r2SCAN gives AlVO4 [I-4] a mean Bader basin volume V_Bader of Al of 3.6 Å³, a mean Bader basin volume V_Bader of V of 7.6 Å³ and a mean Bader basin volume V_Bader of O of 19.8 Å³.

r2SCAN predicts that SrB₂S₄ [I4/m] has a mean Bader basin volume V_Bader of Sr of 20.6 Å³, a mean Bader basin volume V_Bader of B of 3.7 Å³ and a mean Bader basin volume V_Bader of S of 27.3 Å³.

r2SCAN gives MoPd₄Pt₃ [Pmmn] a mean Bader basin volume V_Bader of Mo of 12.4 Å³, a mean Bader basin volume V_Bader of Pd of 14.9 Å³ and a mean Bader basin volume V_Bader of Pt of 16.1 Å³.

r2SCAN predicts that Ca2Mg2Al15 [R-3m] has a mean Bader basin volume V_Bader of Ca of 14.9 Å³, a mean Bader basin volume V_Bader of Mg of 6.6 Å³ and a mean Bader basin volume V_Bader of Al of 20.9 Å³.

r2SCAN predicts that scheelite-type NaLaMo2O8 [I-4] has a mean Bader basin volume V_Bader of Na of 8.6 Å³, a mean Bader basin volume V_Bader of La of 17.8 Å³, a mean Bader basin volume V_Bader of Mo of 9.9 Å³ and a mean Bader basin volume V_Bader of O of 14.9 Å³.

r2SCAN gives Ca₂CuZn₂P₃ [P6₃/mmc] a mean Bader basin volume V_Bader of Ca of 13.2 Å³, a mean Bader basin volume V_Bader of Cu of 15.8 Å³, a mean Bader basin volume V_Bader of Zn of 14.0 Å³ and a mean Bader basin volume V_Bader of P of 26.5 Å³.

r2SCAN gives Sc₃Sn [I4/mmm] a mean Bader basin volume V_Bader of Sc of 17.7 Å³ and a mean Bader basin volume V_Bader of Sn of 38.9 Å³.

r²SCAN+rVV10 gives C₂₄H₂₆N₄O₄ [P-1] a mean Bader basin volume V_Bader of C of 8.8 Å³, a mean Bader basin volume V_Bader of H of 6.6 Å³, a mean Bader basin volume V_Bader of O of 14.0 Å³ and a mean Bader basin volume V_Bader of N of 15.6 Å³.

r2SCAN gives Ni₂Pt₇ [P-31m] a mean Bader basin volume V_Bader of Ni of 10.1 Å³ and a mean Bader basin volume V_Bader of Pt of 15.8 Å³.

r2SCAN predicts that Mg₄GaGe₃ [Pmm2] has a mean Bader basin volume V_Bader of Mg of 6.9 Å³, a mean Bader basin volume V_Bader of Ga of 30.9 Å³ and a mean Bader basin volume V_Bader of Ge of 33.0 Å³.

r²SCAN+U predicts that Mn₂Fe₃Nb(PO₄)₆ [R3] has a mean Bader basin volume V_Bader of Mn of 11.7 Å³, a mean Bader basin volume V_Bader of Fe of 7.5 Å³, a mean Bader basin volume V_Bader of Nb of 8.9 Å³, a mean Bader basin volume V_Bader of P of 2.8 Å³ and a mean Bader basin volume V_Bader of O of 15.6 Å³.

r2SCAN predicts that Ni₄GaP [Pmc2₁] has a mean Bader basin volume V_Bader of Ni of 11.0 Å³, a mean Bader basin volume V_Bader of Ga of 12.0 Å³ and a mean Bader basin volume V_Bader of P of 12.5 Å³.

r2SCAN predicts that UPdGa [P-62m] has a mean Bader basin volume V_Bader of U of 21.5 Å³, a mean Bader basin volume V_Bader of Pd of 21.0 Å³ and a mean Bader basin volume V_Bader of Ga of 17.3 Å³.

r2SCAN predicts that TbZn₂ [Imma] has a mean Bader basin volume V_Bader of Tb of 18.4 Å³ and a mean Bader basin volume V_Bader of Zn of 20.4 Å³.

r2SCAN gives CaCu₂Au₄ [I4/mmm] a mean Bader basin volume V_Bader of Ca of 12.5 Å³, a mean Bader basin volume V_Bader of Cu of 12.5 Å³ and a mean Bader basin volume V_Bader of Au of 21.5 Å³.

r²SCAN+U gives Fe2(HPO3)3 [P63/m] a mean Bader basin volume V_Bader of Fe of 7.6 Å³, a mean Bader basin volume V_Bader of H of 11.0 Å³, a mean Bader basin volume V_Bader of P of 3.6 Å³ and a mean Bader basin volume V_Bader of O of 16.0 Å³.

r²SCAN+rVV10 gives Ba₂SiS₄ [Ama2] a mean Bader basin volume V_Bader of Ba of 27.6 Å³, a mean Bader basin volume V_Bader of Si of 5.8 Å³ and a mean Bader basin volume V_Bader of S of 33.7 Å³.

r2SCAN gives Pr4Pd10In21 [C2/m] a mean Bader basin volume V_Bader of Pr of 21.8 Å³, a mean Bader basin volume V_Bader of Pd of 21.4 Å³ and a mean Bader basin volume V_Bader of In of 21.5 Å³.

r2SCAN gives La₂SeSF₂ [P4mm] a mean Bader basin volume V_Bader of La of 19.1 Å³, a mean Bader basin volume V_Bader of Se of 29.1 Å³, a mean Bader basin volume V_Bader of S of 27.4 Å³ and a mean Bader basin volume V_Bader of F of 12.3 Å³.

r2SCAN predicts that AgBiOTe [P4/nmm] has a mean Bader basin volume V_Bader of Ag of 19.4 Å³, a mean Bader basin volume V_Bader of Bi of 20.3 Å³, a mean Bader basin volume V_Bader of O of 13.0 Å³ and a mean Bader basin volume V_Bader of Te of 32.3 Å³.

r²SCAN+U gives ScMoO₂ [C2/c] a mean Bader basin volume V_Bader of Sc of 8.3 Å³, a mean Bader basin volume V_Bader of Mo of 21.4 Å³ and a mean Bader basin volume V_Bader of O of 13.1 Å³.

r2SCAN predicts that TiFeZn [I4mm] has a mean Bader basin volume V_Bader of Ti of 10.6 Å³, a mean Bader basin volume V_Bader of Fe of 15.5 Å³ and a mean Bader basin volume V_Bader of Zn of 15.6 Å³.

r2SCAN gives Y₄RhSe₂S [P2/m] a mean Bader basin volume V_Bader of Y of 15.8 Å³, a mean Bader basin volume V_Bader of Rh of 32.6 Å³, a mean Bader basin volume V_Bader of Se of 32.3 Å³ and a mean Bader basin volume V_Bader of S of 28.0 Å³.

r2SCAN predicts that V6InSb [Pm-3] has a mean Bader basin volume V_Bader of V of 13.4 Å³, a mean Bader basin volume V_Bader of In of 21.8 Å³ and a mean Bader basin volume V_Bader of Sb of 24.4 Å³.

r²SCAN+rVV10 predicts that Ba₂PtGaN [P2₁/m] has a mean Bader basin volume V_Bader of Ba of 26.3 Å³, a mean Bader basin volume V_Bader of Pt of 31.3 Å³, a mean Bader basin volume V_Bader of Ga of 15.1 Å³ and a mean Bader basin volume V_Bader of N of 18.3 Å³.

r²SCAN+U predicts that NiCoRhO₄ [P4₁22] has a mean Bader basin volume V_Bader of Ni of 8.3 Å³, a mean Bader basin volume V_Bader of Co of 11.0 Å³, a mean Bader basin volume V_Bader of Rh of 10.9 Å³ and a mean Bader basin volume V_Bader of O of 11.0 Å³.

r2SCAN gives Ag₂PbTiF₈ [P2/m] a mean Bader basin volume V_Bader of Ag of 20.2 Å³, a mean Bader basin volume V_Bader of Pb of 22.0 Å³, a mean Bader basin volume V_Bader of Ti of 6.5 Å³ and a mean Bader basin volume V_Bader of F of 13.8 Å³.

r2SCAN gives HfZnGa [P6₃/mmc] a mean Bader basin volume V_Bader of Hf of 15.4 Å³, a mean Bader basin volume V_Bader of Zn of 15.8 Å³ and a mean Bader basin volume V_Bader of Ga of 18.5 Å³.

r2SCAN predicts that Ba3CaPa2N6 [C2/m] has a mean Bader basin volume V_Bader of Ba of 24.0 Å³, a mean Bader basin volume V_Bader of Ca of 12.9 Å³, a mean Bader basin volume V_Bader of Pa of 17.4 Å³ and a mean Bader basin volume V_Bader of N of 16.7 Å³.

r2SCAN predicts that Ca2MgSbO6 [P21/c] has a mean Bader basin volume V_Bader of Ca of 11.6 Å³, a mean Bader basin volume V_Bader of Mg of 4.6 Å³, a mean Bader basin volume V_Bader of Sb of 8.6 Å³ and a mean Bader basin volume V_Bader of O of 13.9 Å³.

r²SCAN+rVV10 predicts that 3R-WS₂ has a mean Bader basin volume V_Bader of W of 12.7 Å³ and a mean Bader basin volume V_Bader of S of 20.8 Å³.

r2SCAN gives orthorhombic Ag₂CrO₄ a mean Bader basin volume V_Bader of Ag of 17.7 Å³, a mean Bader basin volume V_Bader of Cr of 7.1 Å³ and a mean Bader basin volume V_Bader of O of 13.3 Å³.